DFT results

Formula	System	Functional	DOS within ~0.4 eV of EF [states/eV per atom]
hexagonal NiMg₂	applied [112̄0]–[11̄00] shear of +2.25%	optB88-vdW	0.493